Q: What does GGA-PBEsol give for Zr7NbPd2 in Amm2?
A: The mean separation ⟨d⟩ between zirconium and its 14 closest neighbors is 3.163 Å.